tetragonal OsRb2CsO4 [I-4m2], substitutional Ir impurity at the Os site, 1 in 4 by BEEF-vdW (remark: doubtful: it includes the strain energy of another functional's geometry) → substitution energy E_sub 0.83 eV
tetragonal NiRhSi2 [P4mm], substitutional Sb impurity at the Si site (next to 4 Ni, 2 Rh and 4 Si), 1 in 16 by SG4 → substitution energy E_sub 1.46 eV
rhombohedral InKH [R-3m], substitutional Ba impurity at the K site, 1 in 8 by PET-MAD-S 1.6 (machine-learned potential) → substitution energy E_sub -0.64 eV
La3IrPt [C2/m], Cu substituting for Pt, 1 in 6 by SevenNet-0 (machine-learned potential) → substitution energy E_sub 2.04 eV
Ta3WO6 [R3], Hf substituting for Ta (site 3 of 3), 1 in 12 by mBEEF (remark: doubtful: it includes the strain energy of another functional's geometry) → substitution energy E_sub -2.83 eV
Ba2ZnO3 [C2/c], As substituting for O (site 1 of 4), 1 in 12 by MACE-MPA-0 (machine-learned potential) (remark: doubtful: it relaxed to a cell whose proportions differ from the given one's by over 8%) → substitution energy E_sub 4.15 eV
rhombohedral RuBa3NaO6 [R-3c], substitutional Cs impurity at the Ba site, 1 in 12 by PBEsol (remark: not the ground state) → substitution energy E_sub 3.59 eV
trigonal Pd2LaBaSb2 [P-3m1], substitutional Bi impurity at the Sb site, 1 in 8 by rMS-RPBEl (remark: doubtful: it includes the strain energy of another functional's geometry) → substitution energy E_sub 0.61 eV
monoclinic V2Y2O7 [C2/m], substitutional N impurity at the O site (site 3 of 3), 1 in 21 by r2SCAN+D3(BJ)-ATM (remark: doubtful: the cells may differ in a second way, such as a distortion that only some of them made, so their differences needn't come from the stated change) → substitution energy E_sub 3.17 eV
trigonal Ir2Ba4O9 [P-3m1], substitutional Br impurity at the O site (5-fold site), 1 in 18 by MACE-MPA-0 (machine-learned potential) → substitution energy E_sub 1.11 eV
Cd4SSe2Te [Pma2], Al substituting for Cd (next to 1 S, 1 Se and 2 Te), 1 in 16 by r2SCAN → substitution energy E_sub 0.43 eV
AuCuAl [Ama2], Pd substituting for Au, 1 in 12 by HSE06 → substitution energy E_sub -0.95 eV
D022 NbAl3 [I4/mmm], Zn substituting for Nb, 1 in 9 by HSE06 → substitution energy E_sub 3.41 eV
YCuW2O8 [P2/c], Pb substituting for Cu, 1 in 4 by r2SCAN → substitution energy E_sub 0.35 eV
cubic AgY2Mg [Fm-3m], substitutional Au impurity at the Ag site, 1 in 8 by r2SCAN → substitution energy E_sub -1.18 eV
cubic IrNb3 [Pm-3n], substitutional Mg impurity at the Ir site, 1 in 8 by PET-OMAD-S (machine-learned potential) → substitution energy E_sub 2.60 eV